* As_2O≡Ga• centre near the interface of Al2O3 on cation-terminated In0.5Ga0.5As(001), 0.5 Å into the In0.5Ga0.5As from interface 1, the upper cation-terminated (001) face of In0.5Ga0.5As against Al2O3, total charge 0, reaction: among the atoms of Ga• + NH3, a step that breaks N-H and forms Ga-H and Al-O: LC-ωPBE (remark: one path at one site in one model; an end point may not be fully relaxed; the path dips below its end; the products have a lower arrangement; not checked against measurements) final-state energy relative to the isolated neutral dangling bond and gas-phase NH3 0.92 eV
* a Si dangling bond (backed by two O and one Ge) near the interface of SiO2 on Ge(001), 1.1 Å into the amorphous SiO2 from interface 2, total charge 0, reaction: Si• + NH3 → Si-NH2 + H: HISS (remark: one path at one site in one model; the bonds that change differ from those named; the released atom ends up bonded, not free; an end point may not be fully relaxed; the path dips below its end; the products have a lower arrangement; not checked against measurements) final-state energy relative to the isolated neutral dangling bond and gas-phase NH3 -0.04 eV